Compound; Space group; Case; Functional; Remark; Result
Ni2Si; Pnma; Fe on Ni's site, the lowest of the inequivalent sites; DFT (r2SCAN); not checked against measurements; Fe impurity formation energy, referenced to bulk Fe and bulk Ni 0.64 eV
titanium trialuminide; #139; substitutional vanadium on the Ti site, rich limits from the elemental reference phases or the onset of spontaneous vacancy formation, neglecting secondary compound phases; optB86b-vdW on r²SCAN geometries; not checked against measurements; "defect formation energy of dissolved V, Ti-rich chemical potentials, bulk V reference 0.53 eV; defect formation energy of dissolved V, Al-rich chemical potentials, bulk V reference -1.08 eV"
an extra La atom in amorphous Zn2SiO4; -; charge +3, Fermi level at mid-gap, mean over cells' lowest sites; r²SCAN+rVV10 on r²SCAN geometries; "not checked against measurements; a learned potential made the glass"; "E_sol (ref. bulk La) -7.20 eV; solution energy relative to an isolated La atom -11.41 eV"
nickel disilicide; #225; one O atom captured by the Si monovacancy, O with 1 Si and 2 Ni neighbors, incl. Si vacancy formation, μ_O from H2O with H2 as product, μ_Si from pure Si; RPBE on rescaled r²SCAN geometries; not checked against measurements; "energy of solution ΔE_sol (ZPE not included) 1.95 eV; solution energy E_sol with r²SCAN ZPE 1.73 eV"
Ga interstitial in a-Ga2O3; -; in charge state +1, EF = (E_VBM + E_CBM)/2, averaged over the most favourable site per cell; DD-PBE0 on r²SCAN geometries; "not checked against measurements; a learned potential made the glass; charge or spin leaves the guest in some cells; an electronic state is unsure"; solution energy relative to an isolated Ga atom -3.81 eV
ScAl; #221; Zr_Sc, rich limits from the elemental reference phases or the onset of spontaneous vacancy formation, neglecting secondary compound phases; DFT (r2SCAN); not checked against measurements; "defect formation energy of dissolved Zr, Sc-rich chemical potentials, bulk Zr reference 0.25 eV; defect formation energy of dissolved Zr, Al-rich chemical potentials, bulk Zr reference -0.74 eV"
Zr interstitial in a-Mo2C; -; optimized from starting points in the largest free-volume pockets, avg. over sites; DFT (r2SCAN); "not checked against measurements; a learned potential made the glass"; E_sol (ref. bulk Zr) 0.09 eV
diniobium nitride; #162; one Cl atom captured by the Nb monovacancy, Cl neighboring 5 Nb and 4 N, vacancy creation included, reference states: Cl2(g) for added Cl, elemental niobium for removed Nb; r²SCAN+rVV10 on rescaled r²SCAN geometries; not checked against measurements; "energy of solution ΔE_sol (ZPE not included) 2.71 eV; solution energy E_sol with r²SCAN ZPE 2.74 eV"
dimolybdenum carbide; #60; B_i, B at the most stable site, with 6 Mo and 2 C neighbors, relative to α-rhombohedral boron; DFT (r2SCAN); not checked against measurements; energy of solution ΔE_sol (ZPE not included) 0.69 eV
dititanium nitride; #136; S_i, most stable site, S replaces N and kicks it off its lattice site, S bonded to 6 Ti, displaced N off-lattice, S from H2S releasing H2; r²SCAN+rVV10 on rescaled r²SCAN geometries; "not checked against measurements; the lowest interstitial has a host atom off its site, which may take a high barrier to reach; in the undisturbed crystal it would dissolve less, bind to vacancies more strongly and perhaps move faster"; "energy of solution ΔE_sol (ZPE not included) -0.12 eV; solution energy E_sol with r²SCAN ZPE -0.18 eV"
Au interstitial in a-Cu50Zr50; -; optimized from starting points in the largest free-volume pockets, avg. over sites; PBEsol on r²SCAN geometries; "not checked against measurements; a learned potential made the glass"; E_sol (ref. bulk Au) -0.68 eV
rhodium aluminide; #221; Ru_Al; PBEsol on r²SCAN geometries; not checked against measurements; Ru impurity formation energy, referenced to bulk Ru and bulk Al 3.79 eV